the reaction NH* → H* + N* on Rh(211) precovered with 9.4 NH per nm² (1.07 nm² cell) was studied in rev-vdW-DF2, where its TS N···H distance (bond cleavage) equals 1.43 Å, its modulus of the imaginary harmonic frequency of the transition structure on a rigid slab equals 927 cm⁻¹, its net QTAIM charge on the adsorbate in the transition state equals -0.59 e and its zero-point energy correction to the forward activation energy equals -0.16 eV.